Calculated properties

1. ordered W₀.₅Mo₀.₅ (No. 65): r²SCAN specific surface energy of the easiest face in its most favourable termination 3.05 J m⁻², work function Φ for the most stable facet and termination 4.48 eV
2. ThNiSi2 (Cmcm): r²SCAN density ρ 8.32 g/cm³, decomposition energy ΔEd (compound minus competing phases) -46 meV per atom, atomisation energy per atom 5.85 eV per atom, electronic density of states at the Fermi level N(EF) 0.38 per eV per atom
3. chalcopyrite ZnGeAs2 (I-42d): r²SCAN G-modulus 44 GPa, E-modulus 109 GPa
4. Hg₂₇SeS₂₆ (No. 216): HSEsol net magnetization 0.00 μB/atom
5. NpTi₂O₆ (No. 12): r²SCAN G-modulus 71 GPa, E-modulus 185 GPa
6. AgInSiSe₄(100) (No. 82): r2SCAN+rVV10 surface formation energy 0.50 J m⁻²
7. Ga₃SiCN₃ (No. 31): r2SCAN, averaged at 300 K, over all directions average effective mass of holes 1.02 m₀
8. Ba₃Zn₄ (No. 63): r²SCAN formation energy per atom -0.17 eV per atom
9. VMo(011) (No. 65): r²SCAN surface formation energy 3.31 J m⁻²
10. Hf₂CdC (No. 194): r²SCAN cell volume per atom 17.6 Å³ per atom
11. Ca₂V₂O₇ (No. 14): r²SCAN bulk modulus B0 75 GPa
12. BeCdSi₂P₄ (No. 82): r²SCAN electronic dielectric permittivity εel (r2SCAN meta-GGA) 9.37
13. IrSiTe (No. 61): HSE theoretical minimum direct energy gap 1.05 eV, theoretical Eg (with SOC) 0.96 eV
14. KRhSn(001) (No. 129): r²SCAN E_vac − EF 1.67 eV
15. MgAuZn₂(112) (No. 139): r²SCAN r²SCAN adsorption energy E_ads of molecularly adsorbed CH₄ -0.07 eV
16. Ag8Ga8TeSe7S8 (P1), (2-10) surface: r²SCAN surface formation energy 0.39 J m⁻²